PBEsol run on In₂FeS₄ (I4̄, no. 82), ε_biax = -1.5% in the (110) plane finished: magnetization M = 0.6 μB per atom
r²SCAN run on Zn₃Mg₄O₇ (R3̄m, no. 166), R3̄m ordering, 29% unlike pairs finished: V/N = 9 Å3/atom
PET-OMAD-S (machine-learned potential) run on SnBePSb (Cc, no. 9) (remark: without LO-TO splitting) finished: top zone-centre optical mode = 590 cm⁻¹
MACE-MPA-0 (machine-learned potential) run on KNaNpCl6 (Cm) finished: V/N = 34 Å3/atom
MS-PBEl run on TiHf₂Se₃Te₃ (P3m1, no. 156) finished: near-Fermi-level density of states (DOS, window half-width ≈ 0.2 eV) = 0.253 states/eV per atom
PBEsol run on HfFePtSi2 (I-4m2) finished: ΔE_f = -0.8 eV per atom
r2SCAN+D3(BJ) run on AlB₂N₃ (P3̄m1, no. 164) finished: V/N = 11 Å3/atom
vdW-DF3-opt2 run on AgSi₂Bi₂As (Cc, no. 9) finished: near-Fermi-level density of states (DOS, window half-width ≈ 0.4 eV) = 0.255 states/eV per atom
PBEsol+SOC run on RhK₂CsO₂ (I4/mmm, no. 139), ε_biax = +3% in the (001) plane finished: magnetization M = 0.3 μB per atom
vdW-DF-cx run on BiScOS2 (P4/nmm) finished: lowest zone-center optical phonon frequency (negative if imaginary) = 23.75 cm⁻¹
HSE06+D3 run on Ga₂Te₂ClBr (Cm, no. 8), with the lattice vectors of Al₂Te₂ClBr finished: calculated band gap = 2.1 eV
PBEsol run on La2PbTiO6 (R3) (remark: doubtful) finished: hole effective mass m_h* harmonically averaged over directions = 1.774 m_e
EAM (force field) run on Pd₂Ta₅ (I4/mmm, no. 139), +3.6% [100] uniaxial strain, lateral dimensions fixed finished: elastic strain energy = 15.89 meV per atom, axial stress under uniaxial loading (tensile positive) = 8.007 GPa
LDA run on Co2Ge3 (C2/c) (remark: doubtful: it includes the strain energy of another functional's geometry) finished: ΔE_f = -0.2 eV per atom
r²SCAN run on Co₇Mo (Pmmm, no. 47) finished: magnetization M = 1.6 μB per atom
r2SCAN-L run on ScTiRu (Pmmm) finished: ΔE_f = -0.4 eV per atom
PBEsol run on Sc₄SiGe₃ (P1̄, no. 2), P1̄ ordering, 25% unlike pairs finished: near-Fermi-level density of states (DOS, window half-width ≈ 0.4 eV) = 0.516 states/eV per atom, energy relative to the Cm ordering = -1.715 meV per atom
rVV10 run on C₁₄H₁₂F₁₂I₂N₂ (P1̄, no. 2), under 6 GPa pressure (remark: without LO-TO splitting) finished: top zone-centre optical mode = 3133 cm⁻¹
PBEsol run on CaIn2SiO6 (Cc), -3.6% biaxial strain in the (001) plane, other dimensions held finished: elastic strain energy = 24.57 meV per atom, ⟨σ_∥⟩ (tension positive) = -8.854 GPa
HSE06 run on LaY2O4 (Cmcm), on the lattice of LaSc2O4 finished: near-Fermi-level density of states (DOS, window half-width ≈ 0.4 eV) = 0.107 states/eV per atom
PBEsol run on CoNi2Ge (P4/mmm) finished: magnetization M = 0.3 μB per atom
r²SCAN run on In₂Pb₃O₅Se (P4/mmm, no. 123) finished: hole effective mass m_h* harmonically averaged over directions = 0.489 m_e
HSEsol run on Sn₂CuAu₂Ni₃ (Pm, no. 6) finished: near-Fermi-level density of states (DOS, window half-width ≈ 0.2 eV) = 0.340 states/eV per atom
rVV10 run on C₃H₅NTe₂ (P1̄, no. 2), under 2 GPa pressure (remark: doubtful) finished: electron effective mass = 0.97 m_e
PET-OMAD-S (machine-learned potential) run on In3N2As (I-4m2) finished: compression modulus = 95 GPa
PBEsol run on Ni₂ZrLaGe₂ (P3̄m1, no. 164) finished: calculated band gap = 0.0 eV
DSH run on GaNaAsH (P6₃mc, no. 186), with the lattice vectors of NaGaPH finished: calculated smallest direct gap = 3.148 eV, median energy of optical transitions = 5.739 eV
r²SCAN run on CdSbSe₂Cl (C2/m, no. 12) finished: ΔE_f = -0.7 eV per atom
LDA run on RuTa₂Ge₂ (P4/mbm, no. 127) finished: V/N = 16 Å3/atom
HSE06 run on Co₄Ta₃Ge₄ (Immm, no. 71) finished: ΔE_f = -0.1 eV per atom
r²SCAN run on CaAs (P6̄2m, no. 189), -1% uniaxial deformation along [0001] finished: elastic strain energy = 0.839 meV per atom, axial stress under uniaxial loading (tensile positive) = -0.993 GPa
r²SCAN run on La2AgAs2O (C2/m), +1.6% uniaxial strain along [001] finished: elastic strain energy = 0.620 meV per atom, axial stress under uniaxial loading (tensile positive) = 0.650 GPa